orthorhombic Au₂Pd₃Y [Cmmm] | r²SCAN | principal EFG component V_zz at the Y site: -1.47 ×10²¹ V/m² | asymmetry parameter of the electric field gradient at Y: 0.02
monoclinic KUO₅P [C2/c] | r2SCAN+U | V/N: 15.7 Å3/atom
tetragonal Ni₃La₄Sb₈ [I4̄2m] | r2SCAN+rVV10 | reflection dip wavelength λ_dip: 410 nm | reflectivity at the bottom of the spectral dip: 39 %
monoclinic GaLiCl₄ [P2₁/c] | HSE06 | computed smallest direct band-gap energy E_g,dir: 6.06 eV | computed band gap with SOC: 6.04 eV
La2Pt3Al4Si2 [Cmmm] | r²SCAN | real part of the dielectric function at 633 nm: -4.4 | ε″(633 nm): 13
triclinic C₁₁H₁₅BO₃ [P1̄] | r2SCAN+rVV10 | conduction-band effective mass: 29.00 m_e
triclinic Gd₃La₁₃O₂₄ [P1] | r²SCAN | average QTAIM atomic volume of La: 20.0 Å^3 | average QTAIM atomic volume of Gd: 15.9 Å^3 | average QTAIM atomic volume of O: 17.0 Å^3
monoclinic C₆H₈CdN₁₀S₂ [P2₁/c] | r2SCAN+rVV10 | computed smallest direct band-gap energy E_g,dir: 4.48 eV